According to r²SCAN+rVV10, Cu(100) under 1.5% of biaxial tension has a d-band centre of top-layer Cu relative to the Fermi level of -2.47 eV.